Calculated properties

compound & space group & system & theory & remark & formation energy E_f [eV] \\
\hline
GeS4Se4Sn3 & - & V_Se^× defect (site 1 of 4) in a sheet, 36-atom host supercell, chemical potentials taken from the elemental phases & r²SCAN & - & 1.17 \\
hexagonal As2CaNi2Y & No. 194 & V_Y^× defect, 36-atom host supercell, chemical potentials taken from the elemental phases & r²SCAN & - & 4.91 \\
cubic Cu4HfIr & No. 216 & Cu_Ir^× defect, 24-atom host supercell, chemical potentials taken from the elemental phases & PET-OMat-S (machine-learned potential) & - & 0.89 \\
tetragonal Ba2N2Zn & No. 139 & Li_i^× defect, 25-atom host supercell, chemical potentials taken from the elemental phases & LDA & doubtful: it includes the strain energy of another functional's geometry & 0.42 \\